First-principles data

* amorphous In-Ga-Zn oxide (In:Ga:Zn = 1:3:6), O atom (bonded to 1 In, 1 Ga and 1 Zn; 2.14 Å from the defect) at interstitial H (charge -1; as a hydroxyl; nearest metals Zn at 2.5 Å, Ga at 2.5 Å, Zn at 2.5 Å, Ga at 2.7 Å and Zn at 3.0 Å): HSE06 on r2SCAN geometries (remark: such values missed their lab check; a learned potential made the glass; metals trap two of the electrons, and in HSE06 such forms are almost never as stable as charge +1; includes a lasting rearrangement of the glass) quadrupole coupling C_Q of ¹⁷O 4.71 MHz